Simulation summary

Crystal; Space group; System; Method; Remark; Result; experiment
orthorhombic Sr2Pb2SiGe; Imma, orthorhombic; -; DFT (r2SCAN); doubtful: it includes the strain energy of another functional's geometry; formation energy -0.19 eV/atom; -
orthorhombic Pb2ZrSnO6; Pmm2, orthorhombic; +2% biaxial strain parallel to (001), zero out-of-plane strain; DFT (PBEsol); -; electron effective mass 0.37 m_e; -
hexagonal In2CN2O2; P63/mmc, hexagonal; -; DFT (r2SCAN); -; volume 12.5 Å³/atom; -
SrMoF6; Fm-3m; -; WC; -; "elastic constant C44 3.71 GPa; largest spin moment on one atom 1.619 μB; Poisson's ratio (Hill average) 0.354"; -
wurtzite-derived Mg2PN3; -; uniaxial [001] strain of +1.5%; hybrid DFT (HSE06); -; "longest distance from Mg to its first shell of neighbours 2.129 Å; mean transverse strain -0.390 %"; -
TiSi2O6; C2; +3.6% uniaxial strain along [010], other dimensions held; rSCAN; -; computed band gap 4.91 eV; -
tetragonal TiNbV2N4; P4/mmm, tetragonal; -; DFT (PBEsol); -; volume 9.3 Å³/atom; -
tetragonal ZrCoNi6; P4/mmm, tetragonal; -; MACE-MPA-0 (machine-learned potential); -; "elastic constant C44 114.2 GPa; Poisson's ratio (Hill average) 0.318; longitudinal speed of sound in a polycrystal 5.840 km/s; transverse speed of sound in a polycrystal 3.017 km/s; elastic Debye temperature 437.3 K"; -
orthorhombic Ca2Zn4AlGa3; C222, orthorhombic; -; DFT (r2SCAN); -; bulk modulus 66 GPa; -
CaSc2O4; Pnma; +4.5% uniaxial strain along [010]; DFT (r2SCAN); -; "longest distance from Ca to its first shell of neighbours 2.645 Å; mean transverse strain -1.126 %"; -
rhombohedral zinc tin trioxide; R32, rhombohedral; -; DFT (PBEsol); -; "elastic constant C13 110.6 GPa; elastic constant C33 247.9 GPa; elastic constant C44 52.54 GPa; Poisson's ratio (Hill average) 0.352; longitudinal speed of sound in a polycrystal 6.022 km/s; transverse speed of sound in a polycrystal 2.880 km/s"; -
MgTi3Ir2NiIn2; Amm2; -; r²SCAN+rVV10; -; computed band gap 0.00 eV; -
V2RuIrRh8; C2/m; +3.6% shear strain between [100] and [010]; r²SCAN+SOC; -; computed band gap 0.00 eV; -
rhombohedral Zr2Ti2Mo3N7; R3m, rhombohedral; -; optPBE-vdW; -; density of states within about 0.4 eV of the Fermi level 0.518 states/eV per atom; -
triclinic elemental nitrogen; P-1, triclinic; uniaxial [010] strain of +1.5%; rev-vdW-DF2; -; "lattice constant a 3.920 Å; lattice constant b 4.006 Å; lattice constant c 5.219 Å; density 1.135 g/cm³; mean distance to the nearest neighbour 1.111 Å; shortest distance from N to its first shell of neighbours 1.111 Å"; unstrained N2 (solid): density 1.027 g/cm³
tetragonal Ti3NbCoAl5; P4mm, tetragonal; -; PET-OMat-S (machine-learned potential); -; volume 15.5 Å³/atom; -
monoclinic InBiS2; P2/c, monoclinic; -; DFT (PBEsol); -; density of states within about 0.2 eV of the Fermi level 0.164 states/eV per atom; -
monoclinic BaSrLaBiO6; Cm, monoclinic; fixed BaSrLaTaO6 cell; DFT (PBEsol); doubtful; hole mass (harmonic mean over directions) 1.161 m_e; -
tetragonal Ru2CoPt4Cu; P4/mmm, tetragonal; -; hybrid DFT (HSE06); -; magnetic moment 1.10 μB/atom; -
cubic Ni3GaC; Pm-3m, cubic; -; DFT (PBEsol); -; bulk modulus 223 GPa; -
tetragonal Fe4MnPd3; P4/mmm, tetragonal; -; hybrid DFT (HSE06); -; computed band gap 0.00 eV; -
triclinic Cs2NaLi2Br5; P1, triclinic; uniaxial [100] strain of +1.5%; HSE12; doubtful: the cell's symmetry or starting geometry may have kept it from a lower structure; computed smallest direct gap 5.746 eV; -
tetragonal LaHgGa2Al4; P4/mmm, tetragonal; -; DFT (PBEsol); -; lowest optical phonon at the zone centre (negative if imaginary) 54.57 cm⁻¹; -
rhombohedral potassium hexafluoroosmate(V); R-3, rhombohedral; -; hybrid DFT (HSE06); -; computed band gap 3.56 eV; -
monoclinic CrNi5C2N2; Cm, monoclinic; under an applied pressure of 1.5 GPa; CHGNet 0.3.0 (machine-learned potential); -; volume 8.9 Å³/atom; -
rhombohedral In3Ga4P6As; R3m, rhombohedral; under biaxial strain of +2% in the (0001) plane; PET-OMAD-S (machine-learned potential); -; volume 23.4 Å³/atom; -
tetragonal LaLi2Au3; P4/mmm, tetragonal; -; DFT (LDA); -; density of states within about 0.2 eV of the Fermi level 0.529 states/eV per atom; -
hexagonal Zr4PbC2Se; P-6m2, hexagonal; -; MACE-MPA-0 (machine-learned potential); -; lowest optical phonon at the zone centre (negative if imaginary) 42.98 cm⁻¹; -
tetragonal Y2Cu2In; P4/mbm, tetragonal; ε = +2.4% along [110], all other strain components zero; hybrid DFT (HSE06); -; computed band gap 0.00 eV; -
CrIr7; Fm-3m; -; DFT (PBEsol); -; bulk modulus 360 GPa; -
Ta4CrW3N4; I4mm; -1.5% biaxial strain in the (001) plane; DFT (r2SCAN); -; volume 11.9 Å³/atom; -
orthorhombic EuPtAl2; Cmcm, orthorhombic; -; HSE12s; -; "density of states within about 0.2 eV of the Fermi level 0.412 states/eV per atom; spin polarisation near the Fermi level 9.97 %; largest spin moment on one atom 7.005 μB"; -